{"formula": "sapphire (aluminum(III) oxide)", "case": "vacancy-silicon pair (V_Al–Si_Al), charge +1, spin 3/2, about C3 symmetry, nucleus: Si with 6 O at 1.77 to 1.87 Å, part of the defect, 3.8 Å from the atom with the most spin", "xc": "HSE06", "remark": "the ground state is unsure", "net unpaired spin inside the atomic Voronoi polyhedron [electrons]": 0.000}
{"formula": "Ni on Mo's site in free-standing monolayer 2H-MoTe2", "xc": "HSE06", "highest stable charge state [e]": 1, "lowest accessible stable charge state q [e]": -1}
{"formula": "clean (100) surface of TiN", "case": "bis(ethylcyclopentadienyl)ruthenium adsorbed on a full inhibitor layer of trichloro(propyl)silane (bound by Si(nPr)Cl3 → SiC3H7Cl2* + Cl*; 1.7 per nm²), less one molecule per cell,, 1.78 nm² cell", "xc": "rev-vdW-DF2//r2SCAN+rVV10", "remark": "not checked against measurements", "molecular E_ads, negative for exothermic adsorption [eV]": -1.45}
{"formula": "CF₃⁺ formation by elimination of neutral VCl₃ from gas-phase V(CF₃)Cl₃⁺", "xc": "ωB97M-V//ωB97X-D3(BJ)", "remark": "not checked against measurements", "dissociation energy D_0 [eV]": 0.86}
{"formula": "HF adsorbed on Ru(0001) precovered with 5.9 I per nm²", "case": "1.02 nm² cell", "xc": "RPBE//rev-vdW-DF2", "remark": "the same calculation in rev-vdW-DF2 missed its lab check on clean surfaces", "adsorption energy, with more negative values meaning stronger binding [eV]": 0.04, "coverage-induced change in adsorption energy from the clean surface (positive if weaker) [eV]": -0.01}
{"formula": "hydroxylated wurtzite ZnO(0001) surface with a bridging OH density of 5.6 nm⁻²", "case": "reaction O-H* + SiH(NMe2)3 → O-SiH(NMe2)2* + HNMe2 (first ligand exchange), 1.08 nm² cell", "xc": "r2SCAN+rVV10", "remark": "the polar slab has an unscreened field", "ΔZPE‡ (transition state minus adsorbed state) [eV]": 0.05, "ZPE correction to the apparent activation barrier, measured from the separated reactants [eV]": 0.08, "zero-point vibrational contribution to ΔE_ads in the pre-reaction state [eV]": 0.04, "difference in zero-point energy between the separated products and the separated reactants (products minus reactants) [eV]": 0.07}
{"formula": "gas-phase dissociation C2F5CH=CH2⁻ (much stretched) → CH2CHCF2⁻ + CF3", "case": "parent molecule: 3,3,4,4,4-pentafluoro-1-butene", "xc": "ωB97M-V//ωB97X-D3(BJ)", "remark": "not checked against measurements; the ion is at best metastable; a dipole-bound anion wouldn't show in this basis", "dissociation energy D_0 [eV]": 2.76}
{"formula": "monoclinic zirconium(IV) oxide", "sg": "P2₁/c", "case": "native oxygen interstitial, charge -1, spin 1/2, about C1 symmetry, nucleus: Zr with 8 O at 2.06 to 2.37 Å, 2.36 Å from the atom with the most spin", "xc": "HSE06", "remark": "this charge is never the stable one; the isotropic part lacks core polarization", "⁹¹Zr anisotropic hyperfine coupling constant b (A∥ = a + 2b) [MHz]": -0.44}
{"formula": "NH adlayer on the Al/Sc-terminated Al₃Sc(111) surface", "case": "1.16 nm² cell", "xc": "RPBE//rev-vdW-DF2", "remark": "not checked against measurements; lies above a mixture of thinner and denser layers in rev-vdW-DF2", "average formation energy per adsorbate at a coverage of 8.6 nm⁻², relative to gas-phase NH₃ and H₂ [eV]": -0.66, "average formation energy per adsorbate at a coverage of 12.1 nm⁻², relative to gas-phase NH₃ and H₂ [eV]": -0.50}
{"formula": "gas-phase reaction Ti(nPr)(OMe)3 → Ti(OMe)3 + nPr", "xc": "CCSD(T)//PBE0-D3(BJ)", "enthalpy of bond dissociation at 298 K [kJ mol⁻¹]": 233.0}
{"formula": "As2Se3", "sg": "C2/m", "case": "interstitial Zn", "xc": "HSE06", "remark": "a further charge may be stable; a lower state may be missing; this method missed its lab check", "maximum stable charge state [e]": 2, "lower end of the stable charge-state range [e]": 0.00}
{"formula": "rutile TiO₂ with 2 Ti replaced by Sc and 2 by Ta in a supercell of 8 formula units", "case": "lowest arrangement found, stress-free, space group Ima2, the ideal rutile cell's axes a ≤ b", "xc": "PBEsol", "remark": "not checked against measurements; functionals disagree on whether it's polar; the cell is polar, so this may be a frozen ferroelectric's response; undoped rutile TiO2 comes out much too soft; includes local shifts around the defects", "point-charge polarization with formal ionic charges [μC/cm²]": 5.0}
{"formula": "otherwise H-covered Si(001)-2×1", "case": "reaction GaCl3(g) → GaCl2* + Cl* (dissociative adsorption) at neighbouring atoms of two dimers in one row (bare Si and bare Si), 2.36 nm² cell", "xc": "HSE06-D3(BJ)//r2SCAN+rVV10", "remark": "not checked against measurements", "product energy referenced to the separated reactants [eV]": -3.16}
{"formula": "gas-phase dissociative ionization e⁻ + Si(nPr)(OMe) → Si(nPr)⁺ + OCH3 + 2 e⁻", "xc": "r2SCAN-D4//ωB97X-D3(BJ)", "remark": "not checked against measurements", "thermochemical threshold Eth(0 K) [eV]": 11.14}
{"formula": "bare Pt(111)", "case": "one impact of a neutral 6.8 eV Xe atom, incident at 30° from the normal, on a line that passes 1.75 Å from Pt at the top and 1.50 Å from Pt at the top, slab at 0 K, depths below the host's highest atom, negative above it", "xc": "r2SCAN molecular dynamics", "remark": "one trajectory, not a mean", "rise in potential energy 401.5 fs into the simulation [eV]": 1.21}
{"formula": "gas-phase reaction [Au(Me-amd)]2 → 2 Au(Me-amd)", "case": "Me-amd: N,N'-dimethylacetamidinato", "xc": "CCSD(T)//PBE0-D3(BJ)", "remark": "not checked against measurements", "ΔH_298K of dissociation [kJ mol⁻¹]": 477.3}
{"formula": "reaction SiN(CH3)2* + H* → HN(CH3)2* + Si* on Si-terminated C54-TiSi2(111)", "xc": "harmonic transition-state theory on rev-vdW-DF2", "remark": "this method missed its lab check on barriers; the surface itself rearranges; the saddle is only one stage's, and another may be higher; DFT didn't follow the whole path", "log10(k_rev/s⁻¹) at 300 °C, per site at unit coverages": 5.7}
{"formula": "aqueous cleavage of the Si-Cl bond of Si(OSiH3)(OH)2-Cl (a cluster model of SiO2 with leftover Cl) by acid hydrolysis with H3O⁺", "case": "3 further explicit waters, etchant at 1 mol/L, associative path", "xc": "ωB97M-V/SMD//B3LYP-D4", "remark": "this method missed its lab check; probably too high, as the hydronium must stay beside the bond", "complexation free energy at 25 °C (reactant complex minus separated reactants) [kJ mol⁻¹]": 32.2, "G_rel of the 1st TS (forming Si–O bond, 25 °C, zero at separated reactants) [kJ mol⁻¹]": 59.6, "Gibbs energy of the addition intermediate at 25 °C measured from the isolated reactants [kJ mol⁻¹]": 57.2, "relative Gibbs energy of TS2 (Si-Cl cleavage and H transfer, 25 °C, separated reactants = 0) [kJ mol⁻¹]": 61.2, "ΔG of the product complex vs. separated reactants (25 °C) [kJ mol⁻¹]": 32.5}
{"formula": "e + NiH → Ni+ + H- + e (ion-pair production, gas phase)", "xc": "PBE0-D3(BJ)//ωB97X-D3(BJ)", "remark": "not checked against measurements; the double hybrid and the other functionals disagree", "thermochemical threshold Eth(0 K) [eV]": 9.92}
{"formula": "Ti-doped m-Hf₀.₅Zr₀.₅O₂ (P21/c), 6.25 cat% Ti", "case": "clamped to the polar phase's (111) plane at +2% biaxial strain, in its own lowest orientation, one quasi-random Hf15Zr15Ti2O64 cell", "xc": "r2SCAN", "remark": "not checked against measurements", "computed band-gap energy (counting any defect levels) [eV]": 3.58}
{"formula": "Sn(NMe2)4 adsorbed on Ge(100)-(2×1), with one Cl on each dimer atom", "case": "coverage 0.78 per nm², reacted: split into SnC6H18N3Cl (with Cl from the surface, unbound) and C2H6N (on Ge), 1 Sn-N bond opened", "xc": "r2SCAN+rVV10", "remark": "not checked against measurements; other products may be lower", "reactive chemisorption energy, gas-phase reference (negative = exothermic) [eV]": -1.25}
{"formula": "platinum dialuminide", "sg": "Fm3̄m", "case": "V_Al–C complex, C next to 4 Al and 1 Pt, host Pt displaced off the lattice sites, including the vacancy's formation, C taken from diamond, removed Al referred to the pure element", "xc": "PBEsol on rescaled r2SCAN geometries", "remark": "not checked against measurements", "heat of solution without zero-point correction [eV]": 4.08}
{"formula": "PtF2 adsorbed on Si-terminated PtSi(011) (axes b < a < c)", "xc": "detailed balance with unit sticking on RPBE//rev-vdW-DF2", "remark": "the same calculation in rev-vdW-DF2 missed its lab check on binding energies; some starts fell apart, so it may be short-lived", "log10 of the rate constant for desorption in s⁻¹ at 200 °C": -12.6, "log10 of the rate constant for desorption in s⁻¹ at 300 °C": -7.7, "log10 of the rate constant for desorption in s⁻¹ at 400 °C": -4.3}
{"formula": "Ti single atom on defective free-standing 1H-MoSe₂ monolayer with a seven-atom vacancy (1 Mo + its 6 Se neighbours)", "case": "at the transition state for passing through", "xc": "r2SCAN+rVV10", "atom–sheet distance, measured from the sheet's mid-plane [Å]": 0.62, "electrons lost by Ti according to Bader charge analysis [e]": 1.33, "Hirshfeld moment on Ti [μ_B]": 0.26, "net spin magnetization [μ_B]": 2, "minimum Ti–Se separation [Å]": 2.47, "minimum Ti–Mo separation [Å]": 2.74}
{"formula": "gas-phase dissociation ZnMeCl⁻ → ZnMe⁻ + Cl", "xc": "ωB97M-V//ωB97X-D3(BJ)", "remark": "not checked against measurements", "dissociation energy D_0 [eV]": 4.04}
{"formula": "amorphous indium-gallium oxide (1:1 In:Ga)", "case": "O atom (bonded to 3 In and 1 Ga at 1.88 to 2.56 Å), defect-free, quenched sample 1", "xc": "r2SCAN with semicore states", "remark": "such values missed their lab check; a learned potential made the glass", "NQCC C_Q for ¹⁷O [MHz]": 3.99}
{"formula": "P + Rb system (two neutral atoms in free space)", "case": "lowest electronic state found, relative to the separate atoms", "xc": "scalar-relativistic ωB97M-V", "remark": "not checked against measurements", "interaction energy at a separation of 0.2 Å [eV]": 10362.2, "interaction energy at a separation of 0.25 Å [eV]": 6383.1, "interaction energy at a separation of 0.3 Å [eV]": 4153.7, "interaction energy at a separation of 0.35 Å [eV]": 2851.1, "interaction energy at a separation of 0.4 Å [eV]": 2050.7, "interaction energy at a separation of 0.45 Å [eV]": 1520.8}
{"formula": "aqueous reaction H3PO4 + H8O12Si4 (SMILES O[Si]1(O)O[Si](O)(O)O[Si](O)(O)O[Si](O)(O)O1) → Si(OH)2(OP(O)(OH)2)(OSi(OH)2(OSi(OH)2(OSi(OH)3)))", "case": "undissociated molecules at 1 mol/L in pure water, no explicit solvent", "xc": "LC-ωPBE-D3(BJ)/SMD//B3LYP-D4", "remark": "checked against only a few measurements", "ΔG of reaction (25 °C) [kJ mol⁻¹]": -1.5}
{"formula": "tetragonal lead(II) titanate", "sg": "P4mm", "case": "chlorine atom occupying an oxygen lattice site, on the 1b site with 1 Ti neighbours at a mean 1.76 Å, with the pure elements as reservoirs", "xc": "rev-vdW-DF2 with HSE06 band edges", "remark": "not checked against measurements", "formation energy (EF = Eg/2) [eV]": 1.87, "energetically most favorable charge state, Fermi level halfway between VBM and CBM [e]": 1}
{"formula": "gas-phase dissociative ionization e⁻ + InMe(vinyl) → InMe⁺ + C2H3 + 2 e⁻", "xc": "PBE0-D3(BJ)//ωB97X-D3(BJ)", "remark": "not checked against measurements", "thermochemical threshold Eth(0 K) [eV]": 8.73}
{"formula": "OH-terminated amorphous TiO₂ (4.1 OH nm⁻²)", "case": "tricarbonyl(trimethylenemethane)ruthenium adsorbed on a full inhibitor layer of ethanol (bound by EtOH + OH* → C2H5O* + H2O; 4.1 per nm²), 1.46 nm² cell, gas at 10 Pa", "xc": "transition-state theory on rev-vdW-DF2//r2SCAN+rVV10", "remark": "not checked against measurements; one patch of a glass that a learned potential made; with estimated vibrations", "log10 θ_mol,eq (fractional, non-reactive) at 250 °C": -8.7}
{"formula": "gaseous tBu-amd", "case": "name: the neutral radical of the N,N'-di-tert-butylacetamidinato ligand", "xc": "B2GP-PLYP-D3(BJ)//ωB97X-D3(BJ)", "remark": "not checked against measurements", "ionisation energy (vertical) [eV]": 8.61, "adiabatic ionization potential with rearrangement of the cation [eV]": 5.01, "VEA [eV]": 1.92, "VDE of the anion [eV]": 2.20}